1. Ga8As5Sb3 (R3m), on the lattice of Al8As5Sb3: optB88-vdW theoretical energy band gap 0.00 eV
2. Rb2ThBr2I4 (C2/m, #12), using the Cs2ThBr2I4 cell parameters: HSE06 theoretical minimum direct band gap 4.181 eV
3. ZrAuAg4 (P6/mmm), on the lattice of ZrAuZn4: PBEsol (remark: without LO-TO splitting) top zone-centre optical mode 289 cm^-1
4. TiBiSe2 (P-6m2): PBEsol theoretical energy band gap 0.00 eV
5. Hf2Pt2S2Te5Se (Cm, #8): r2SCAN (remark: without LO-TO splitting) top zone-centre optical mode 373 cm^-1
6. BaCaZnCd (F-43m): PET-OMat-S (machine-learned potential) vL (polycrystal) 3.038 km s⁻¹, polycrystalline transverse sound velocity 1.766 km s⁻¹, Debye temperature from elastic constants 184.0 K
7. Cs6OTe2 (Fm-3m, #225): r²SCAN+D3(BJ)-ATM (remark: without LO-TO splitting) top zone-centre optical mode 247 cm^-1
8. TiWVC3 (P3m1, #156), +1% equibiaxial strain in (10-10): HSE06 volume 9.7 Å^3/atom
9. NbWSeTe3 (P3m1): rVV10 (remark: without LO-TO splitting) top zone-centre optical mode 262 cm^-1
10. MgZn5O6 (P-3m1, #164), at 12 gigapascals: HSEsol theoretical minimum direct band gap 3.452 eV
11. TaNbCu3Al3 (P4mm, #99): HSE06 (remark: without LO-TO splitting) top zone-centre optical mode 344 cm^-1
12. MgCdPb4S2Se4 (Cm, #8): rSCAN volume 27.6 Å^3/atom